First-principles data

r2SCAN + spin-orbit coupling predicts that C13H9IN2O2 in P-1 has a valence-band spin splitting of 0.00 meV, a spin-splitting parameter α of the valence band of 0.00 eV Å, a spin splitting of the conduction band of 0.00 meV and a conduction-band spin-splitting coefficient α of 0.00 eV Å.

r2SCAN + spin-orbit coupling gives C7H10FN3O3S in P-1 a valence-band spin splitting of 0.00 meV, a spin-splitting parameter α of the valence band of 0.00 eV Å, a spin splitting of the conduction band of 0.00 meV and a conduction-band spin-splitting coefficient α of 0.00 eV Å.